Simulation summary

Calculations on interstitial As in bixbyite In2O3 (space group Ia-3) (charge +3, no free-carrier scattering) with r2SCAN + T-matrix and Boltzmann transport (remark: this method missed its lab check on dopants that give free carriers; the defect's scattering is probably a little low; rough, as an atom is too loosely held to be harmonic) yield a critical defect density nc for a 10% loss of lattice thermal conductivity (LTC) at 300 K of 2.8e+18 per cm³ and a critical defect density nc for a 50% loss of lattice thermal conductivity (LTC) at 300 K of 4.9e+19 per cm³.
With HSE06 (partly with r2SCAN force constants) + T-matrix and Boltzmann transport, we obtain for F_As in cubic indium arsenide (space group F-43m) (charge +2, F relaxed off the site, no free-carrier scattering) (remark: the same calculation in r2SCAN missed its lab check on dopants that give free carriers; the defect's scattering is probably a little low) a critical defect density nc for a 10% loss of lattice thermal conductivity (LTC) at 300 K of 1.7e+18 per cm³ and a critical defect density nc for a 50% loss of lattice thermal conductivity (LTC) at 300 K of 3.2e+19 per cm³.